Calculated properties

HSE06@PBE predicts that Mg2AsI (#160) (-1.5% biaxial strain in the (0001) plane) has a calculated min. direct gap of 1.542 eV.